DFT-PBEsol gives Na3SbO4 (space group P2/c) a mean interatomic distance between sodium and its 2 nearest neighbouring atoms of 2.300 Å.